TaNb5C4 (C2/m), (100) surface
functional: RPA, on RPBE's structures
ΔE_ads of CO at the RPA level: -4.01 eV

tetragonal TiMoAl₆ (No. 123), (112) face
functional: RPA, on RPBE's structures
ΔE_ads of CO at the RPA level: -1.52 eV